Computed values

NiAlAm₃S₇ (P6₃) by DFT-HSE06 -> computed bandgap energy 1.40 eV
YScSb₂ (P4/mmm) by DFT-HSE06 -> computed bandgap energy 0.00 eV
Na₄Mn₃ZrSe₈ (R3̄m) by DFT-HSE06 -> computed bandgap energy 0.00 eV
C₁₅H₁₁Br₂CuN₂O (P1̄) by DFT-HSE06 -> computed bandgap energy 1.43 eV
Mn9Fe2N8 (C2/m) by DFT-HSE06 -> computed bandgap energy 0.00 eV
Ti3Ni2Ir (Cmmm) by DFT-r2SCAN -> computed bandgap energy 0.00 eV
La2Ni3RuSn4 (P-4m2) by DFT-r2SCAN -> computed bandgap energy 0.00 eV
K₂CaNiF₆ (Fm3̄m) by r2SCAN+U -> computed bandgap energy 5.62 eV
Au₅Zn₂Al (Pbam) by DFT-r2SCAN -> computed bandgap energy 0.00 eV
YSc₃ (P6₃/mmc) by DFT-r2SCAN -> computed bandgap energy 0.00 eV
SeBr₃Cl (Pmn2₁) by DFT-HSE06 -> computed bandgap energy 2.25 eV
ScNi₂Pd (P4/mmm) by DFT-r2SCAN -> computed bandgap energy 0.00 eV
Co₂Rh₅Ir₃ (C2/m) by DFT-r2SCAN -> computed bandgap energy 0.00 eV
Ba2P7I (P21/m) by DFT-HSE06 -> computed bandgap energy 2.31 eV
SrCa₂PbCl₈ (P2/m) by r2SCAN+rVV10 -> computed bandgap energy 4.78 eV
Cs₂Rb₂IrO₄ (C2/m) by DFT-HSE06 -> computed bandgap energy 2.35 eV